Calculated properties

1. bare Cu$_{2}$O(111) surface, surface Cu atom (bonded to O, and to Cl of the adsorbate; 0.7 Å below the adsorbate-free surface's top heavy atom; Cu-O 1.88 Å, Cu-adsorbate Cl 2.23 Å) beside reacted Si(nPr)Cl3 (split into C3H7Cl2Si (on Cu and O) and Cl (on Cu)), θ = 0.81 nm⁻²: r2SCAN ΔSCF on r2SCAN+rVV10 geometries (remark: its lab check passed, but had no case like this; another termination may be more stable; the surface is metastable, as it has a lower form; includes a rearrangement of the slab; other products may be lower; less sure for a transition metal in a compound) copper 2p3/2 core-electron binding energy shift (ΔCEBE) from the same level in the substrate 0.41 eV, initial-state contribution to the substrate-referenced copper 2p3/2 binding-energy shift -0.25 eV, final-state component of the Cu 2p3/2 CLS (referenced to the substrate line) 0.66 eV
2. surface-hydroxylated m-HfO$_{2}$($\bar{1}$11) (2.3 OH_t and 2.3 OH_br per nm²), Cu atom (in C5H12CuSi; bonded to 2 C, and to 2 O of the surface) of the adsorbed product of the step O-H* + Cu(hfac)(vtms) → O-Cu(vtms)* + Hhfac (vtms = vinyltrimethylsilane), θ = 0.76 nm⁻²: HSE06 ΔSCF on r2SCAN+rVV10 geometries (remark: not checked against measurements; the product may have lower forms; less sure for a transition metal in a compound) core-level Cu 2p3/2 binding-energy shift (relative to Cu bonded to 2 O and 2 C in gaseous Cu(hfac)(vtms)) -1.13 eV